GaPd2NaSe4 (space group P4/nmm) was studied in HSE06, where its calculated band gap equals 1.1 eV.

Within HSE06, Nowotny–Juza MgLiAs is found to have a calculated band gap of 1.9 eV.

Within HSE06, Fe24TeS47 (space group Pm) is found to have a calculated band gap of 2.2 eV.

ZnAl2O4 (space group R3m) was studied in HSE06, where its calculated band gap equals 5.4 eV.

CuFe3Mn4As4 (space group P-42m) was studied in r2SCAN, where its calculated band gap equals 0.0 eV.

Within r2SCAN, Al12Au5Si (space group C2/m) is found to have a calculated band gap of 0.0 eV.

BeZnPN3 (space group Pna21) was studied in r2SCAN, where its calculated band gap equals 4.7 eV.

FeVB6 (space group P63/mmc) was studied in r2SCAN, where its calculated band gap equals 0.0 eV.